DFT results

compound, symmetry, system, theory, work function [eV]
ZnPd₂Sr₂(112) surface, Immm, -, r2SCAN, 2.80
Ga₂Ti₆Ge₄C₃(001) surface, C2/c, -, r2SCAN, 4.97
cubic Laves phase Co₂Nb(311) surface, -, -, r2SCAN, 4.47
Pt₈Ti(411) surface, I4/mmm, -, r2SCAN, 5.28
La6Ga2Ge, P-62m, (30-32) surface, r2SCAN, 2.89
MoVTiN₃(122̄) surface, P2₁/m, -, r2SCAN, 3.64
NiCrO2, P21/m, (100) surface, r2SCAN, 4.27
Zr₂Ge₃(113) surface, Pmmn, -, r2SCAN, 4.21
ZnCu₂LaCaSrSi₃(132̄) surface, C2/m, -, r2SCAN, 3.52
Hf3Cu4Sn4, P-43m, (210) surface, r2SCAN, 4.20
InAu₅Cu(101) surface, P2₁/m, -, r2SCAN, 4.68
Sn₃Pt₂Ca(111) surface, Pn3̄m, -, PBEsol, 3.53